First-principles data

Formula & Theory & Work of separation [J/m²] & Shortest distance across [Å] & Contact potential [eV] \\
\hline
dicobalt boride (101) covered by palladium(111), coincidence cell 2 & r2SCAN+rVV10 & 4.49 & 2.10 & 0.753 \\